First-principles data

HfSn3S8 [P-3m1], two-dimensional (2D) nanosheet, 2 monolayers
functional: rev-vdW-DF2
ionization energy: 7.07 eV

scheelite SrWO4 [I41/a], (001) surface, 8.9 Å film
functional: DFT (LDA)
ionization energy: 7.26 eV

PbGeSSe(100) surface [Pmn2_1], d_slab = 10.2 Å
functional: revTPSS
ionization energy: 4.40 eV

LaYO3 [P3m1], (11-20) surface, 7.6 Å film
functional: DFT (LDA)
ionization energy: 4.52 eV

Al2CS(11-20) surface [R3m], d_slab = 13.8 Å
functional: DFT (r2SCAN)
ionization energy: 4.79 eV

PbSnSe2(11-20) surface [R-3m], d_slab = 4.3 Å
functional: DFT-PBE
ionization energy: 4.59 eV

cadmium hafnate (CdHfO3) [R3c], (11-20) slab, d_slab = 8.3 Å
functional: DFT-PBE
ionization energy: 6.27 eV

thallium indium sulfide-II(11-20) surface, d_slab = 3.8 Å
functional: hybrid DFT (HSE06)
ionization energy: 6.38 eV